DFT results

ZrTiPt2Si2 [R3m]; PET-MAD-S 1.6 (machine-learned potential); Voigt–Reuss–Hill shear modulus 66.22 GPa; Hill-averaged Young's modulus 176.0 GPa; stiffness matrix element C11 269.8 GPa; stiffness matrix element C12 127.1 GPa; stiffness matrix element C13 119.7 GPa; stiffness matrix element C33 268.4 GPa
(100)-oriented Zn2Ag4Ca surface [#139], film thickness 10.4 Å; DFT (PBEsol); work function Φ 4.09 eV
VCuAl [P4/nmm]; HSE06 hybrid DFT; density of states N(E) averaged over approximately EF ± 0.2 eV 0.341 states/eV per atom
(110)-oriented chalcopyrite Ga2AsSb surface, film thickness 4.2 Å; r2SCAN meta-GGA; IP 5.24 eV
(11-20)-oriented Ni2PdCo3 surface [#187], film thickness 3.8 Å; vdW-DF2; net magnetic moment μ 1.22 μB/atom
Sn2Pb4S2Te3Se [#8]; HSE06 hybrid DFT; formation energy referenced to the P3m1 phases of Pb2SnSTe2 and Pb2SnSSe2 6.567 meV per atom
Zr8N2O3 [#12]; SOGGA; density of states N(E) averaged over approximately EF ± 0.4 eV 0.463 states/eV per atom
WHfN2 [#174], substitutional Mo impurity at the W site (MoW) (3-fold site), 11.1% Mo-doped; DFT (PBEsol); density of states N(E) averaged over approximately EF ± 0.4 eV 0.156 states/eV per atom